Computed values

compound & space group & system & functional & remark & result \\
\hline
tin at the Σ7 (21-30)[0001] symmetric tilt grain boundary in hcp ruthenium & - & solute replacing Ru at 1.1 Å from the GB plane, coverage of 1 atom per 0.61 nm² & DFT (r2SCAN) & this method missed its lab check & segregation energy from a substitutional site in bulk Ru (negative if bound) -0.91 eV \\
a 5-atom Co cluster on bare β-Si3N4(0001) & - & lowest form found, unreacted with the surface & r²SCAN+rVV10 & this method missed its lab check; the surface is metastable, as it has a lower form & binding energy per atom against isolated adatoms (positive if bound) -0.14 eV; binding energy per atom against free atoms (positive if bound) 4.45 eV; energy to split into adsorbed clusters of 3 and 2 atoms -0.19 eV \\
NbSi₂(10-12) slab with one Ge atom substituted at the Nb site 1.2 Å below its Si-terminated surface & - & Ge shifts off the site during geometry optimization & RPBE on rescaled rev-vdW-DF2 geometries & the same calculation in rev-vdW-DF2 missed its lab check on pure metals & substitution energy (Ge taken from solid Ge, Nb returned to solid Nb) 2.18 eV; segregation energy (from the like site 4.1 Å deep, negative if this site is favored) -2.12 eV \\
adsorbed SiH₂Cl₂ on CoSi(100) (mixed Co/Si termination, Cl precoverage 8.5 nm⁻²) & - & in-plane cell area 1.17 nm² & r²SCAN+rVV10//rev-vdW-DF2 & the same calculation in rev-vdW-DF2 missed its lab check on clean surfaces; the surface itself rearranges; it may split as it lands; an adsorbed state may be short-lived; the slab's lower magnetic state isn't used; it binds differently on the clean surface & change in adsorption energy from the clean surface (positive if weaker) 1.55 eV \\
gas-phase dissociation HtBu-amd → (CH3)2CNHC(CH3)NC(CH3)3 + CH3 & - & parent molecule: N,N'-di-tert-butylacetamidine & B2GP-PLYP-D3(BJ)//ωB97X-D3(BJ) & not checked against measurements & bond dissociation energy at 0 K 3.42 eV \\
clean Co(0001) & - & reaction MoCl5 → MoCl4* + Cl* at a full inhibitor layer of (dimethylamino)trimethylsilane (bound by SiMe3(NMe2) → SiC5H14N* + ½ H2; 2.0 per nm²), A = 1.47 nm², P = 10 Pa & transition-state theory on rev-vdW-DF2//r²SCAN+rVV10 & not checked against measurements; an unconfirmed saddle; the inhibitors move aside, over an unknown barrier; with estimated vibrations & Arrhenius activation energy of the reaction from the adsorbed state (400 °C) 0.36 eV; log10 of the rate constant of the reaction from the adsorbed state in s⁻¹ (400 °C) 10.5; log10 of the reverse rate constant in s⁻¹ (400 °C) 12.5; log10 of the forward rate per site in s⁻¹, ignoring the reverse reaction (400 °C) 4.1 \\
amorphous InGaO_x (In/Ga = 1/1) & - & O atom (of a hydroxyl; neighbours In at 2.13 Å (which has 6 O), In at 2.13 Å (5 O); H at 0.982 Å; 0.98 Å from the defect) at interstitial H (charge +1; as a hydroxyl; nearest metals Ga at 2.4 Å, In at 2.7 Å, In at 2.8 Å, Ga at 3.1 Å and Ga at 3.3 Å) & LAK ΔSCF on r²SCAN geometries & a learned potential made the glass; without the cell's charged background, about 0.2 eV higher per unit of positive charge & core-level O 1s binding-energy shift (relative to its element's mean in the defect-free film) 1.17 eV \\
a-InGaZnO₄ (cooling rate 3 K/ps) & - & O atom (bonded to 3 In and 1 Ga; to 3 In without the defect; 2.74 Å from the defect) at interstitial H (charge -1; as H on metal; nearest metals Zn at 1.6 Å, In at 1.8 Å, In at 3.4 Å, In at 3.4 Å and Zn at 3.4 Å) & LAK on r²SCAN geometries & such values missed their lab check; a learned potential made the glass; usually not the lowest form at this charge; includes a lasting rearrangement of the glass & quadrupole coupling C_Q of ¹⁷O 2.22 MHz \\
short-circuited metal-insulator-metal stack (metal: Ir(111), insulator: wurtzite AlN(0001)) & - & 8 cation planes thick, fcc Ir strained to fit the film, abrupt single-domain model, at the interface that the polarization points toward & r²SCAN+rVV10 & not checked against measurements & distance from the film's outermost cations to the electrode's first plane 2.44 Å; buckling of the electrode's first plane 0.05 Å; Bader charge of the nearer half of the electrode -6.46 e/nm²; mean Bader charge of the film's outermost N -2.36 e; greatest height of the film's N beyond its outermost cations -0.61 Å \\
N₂OSi₂ & Cmc2₁ & Fe_{Si}, charge -1, spin 5/2, about C1 symmetry, nucleus: Si with 1 O at 1.58 Å and 3 N at 1.73 to 1.74 Å, 3.18 Å from the atom with the most spin & hybrid DFT (HSE06) & - & net spin on the atom (in its Voronoi cell) 0.014 electrons; net s spin on the atom (in its PAW sphere) 0.003 electrons; net p spin on the atom (in its PAW sphere) 0.006 electrons; net d spin on the atom (in its PAW sphere) 0.006 electrons \\
a single Cu adatom at an A step (with a square microfacet), with Zn in every second site of its edge, of Cu(111) & - & - & transition-state theory on PBEsol with r²SCAN+rVV10's prefactor & the same calculation in r2SCAN+rVV10 missed its lab check on barriers; the added element's arrangement is assumed; the prefactor is assumed, and may be tenfold off & rate per path of descending the step by exchange (25 °C) 2.4e+07 s⁻¹; rate per path of descending the step by exchange (100 °C) 2.3e+08 s⁻¹; rate per path of descending the step by exchange (250 °C) 3.1e+09 s⁻¹; rate per path of descending the step by exchange (400 °C) 1.3e+10 s⁻¹ \\
vacancy-compensated Ni-doped Pca2₁ ZrO₂, Ni on 6.25% of cation sites and vacancies on 3.12% of O sites & - & σ = 0, single SQS configuration, Zr₃₀Ni₂O₆₂ & r²SCAN+rVV10 & - & mean Born effective charge of Ni 2.19 e; mean Born effective charge of Zr 5.33 e; mean Born effective charge of O -2.65 e \\
perovskite SrZrO3 with 4 Ba for Sr in 8 formula units & - & one quasi-random cell, stress-free & r²SCAN+rVV10 & not checked against measurements & energy relative to 0.5 perovskite SrZrO3 + 0.5 perovskite BaZrO3 61.6 meV per formula unit \\
wurtzite ZnO doped with Mg (50% of all cation sites), with the dopants filling adjacent c-planes in sequence & - & supercell of Zn₂₄Mg₂₄O₄₈, σ_ij = 0 for all components & hybrid DFT (HSE06) & not checked against measurements & lattice constant a 3.264 Å; lattice constant c 5.147 Å \\
w-Ga₀.₇₅Sc₀.₂₅N:La with La at 8.33% of cation sites & - & σ = 0, single SQS configuration, Ga₃₂Sc₁₂La₄N₄₈ & DFT (LDA) & not checked against measurements & longitudinal sound speed along c at open circuit 6.67 km/s \\
clean Ru(0001) surface versus an a-InGaZnO₄ surface with 6.9 OH groups per nm² & - & initial uptake of bis(ethylcyclopentadienyl)ruthenium with no inhibitor, partial pressure of the precursor: 10 Pa & transition-state theory on optB88-vdW//r²SCAN+rVV10 (no better than guessing on published processes) & r2SCAN+rVV10 missed its lab check on sticking probabilities; first steps on ideal surfaces, not a film's selectivity; one patch of a glass that a learned potential made; the slab has a lower form; this approach missed its lab check on selectivity; uptake on Ru(0001) may be too high & log10 of the uptake rate on Ru(0001) over that on InGaZnO4 (250 °C) 13.1; log10 of the uptake rate on Ru(0001) over that on InGaZnO4 (350 °C) 10.9 \\
polar orthorhombic (Pca21) Hf0.25Zr0.75O2 with uncompensated vacancies on 4.69% of the O sites & - & stress-free, one quasi-random Zr24Hf8O61 cell, single domain, axis 1 the long one and 3 along the polarization as counted from fluorite & hybrid DFT (HSE06) & not checked against measurements & elastic constant C11 356 GPa; elastic constant C22 383 GPa; elastic constant C33 351 GPa; elastic constant C23 120 GPa; elastic constant C13 102 GPa; elastic constant C12 140 GPa \\
SiH₂N(CH₃)₂* → SiHN(CH₃)₂* + H* on the Si/Ti-terminated C54-TiSi₂(131) surface (lattice parameters a < b < c) & - & - & rev-vdW-DF2 & - & Si-H distance in the transition state (breaking bond) 3.18 Å; magnitude of the transition state's imaginary frequency (rigid slab) 201 cm-1; net Bader charge on the adsorbate in the transition state -0.67 e; zero-point correction to the forward barrier -0.10 eV \\
ZnBr* + * → Zn* + Br* on Mo(110), with * a surface site & - & - & RPBE//rev-vdW-DF2 & this method puts whole depositions too far uphill & reaction energy (each species adsorbed separately) -0.52 eV \\
the reaction SiCl2(CH3)2* → SiCl(CH3)2* + Cl* on Ni(111) & - & - & harmonic transition-state theory on r²SCAN+rVV10//rev-vdW-DF2 & the same calculation in rev-vdW-DF2 missed its lab check on barriers; further bonds break past the saddle & log10 of the forward rate constant in s⁻¹ (200 °C) 6.8; log10 of the forward rate constant in s⁻¹ (300 °C) 7.7; log10 of the forward rate constant in s⁻¹ (400 °C) 8.3; log10 of the backward rate constant in s⁻¹ (300 °C, per site at unit coverages) -4.1; log10 of the reaction probability per collision from the gas (300 °C) -3.0 \\
clean W(110) & - & O atom (in CO; bonded to C) of reacted CoCp(CO)2 (split into C6H5CoO (on W) and CO (on W)), areal coverage of 0.88 per square nanometer & r²SCAN+rVV10 & other products may be lower & bond length O-C 1.17 Å; height above the adsorbate-free surface's top heavy atom 2.9 Å \\
polar orthorhombic (Pca21) HfO2 with Si on 6.25% of the cation sites & - & stress-free, one quasi-random Hf30Si2O64 cell, uniform polarization reversal with the polar and spacer layers swapping roles & DFT (r2SCAN) & the same calculation in r2SCAN+rVV10 missed its lab check; real films switch at far lower fields & intrinsic coercive field from the path's steepest slope (forward) 10.5 MV/cm; intrinsic coercive field from the path's steepest slope (backward) 10.5 MV/cm \\
N_O defect in a-Ga-Zn-O (Ga/Zn = 1/1) & - & O site originally coordinated by two Ga (1.84, 1.89 Å) and one Zn (1.91 Å), Fermi level at the CBM, referenced to ½N₂ and ½O₂ & HISS & a learned potential made the glass; not checked against measurements, and a related check on crystals missed; a single hole may be bound too weakly; one site in one model & formation energy (charge 0) 4.34 eV \\
AlN₂Ti & I4₁/amd & F trapped at a vacancy of Ti, F next to 2 Ti and 5 N and 1 Al, one Al atom moved from its own site to a site of Ti, including the vacancy's formation, F taken from HF with release of H2, removed Ti referred to the pure element & DFT (r2SCAN) & not checked against measurements & solution energy (without zero-point energy) 5.41 eV; solution energy (with zero-point energy) 5.37 eV \\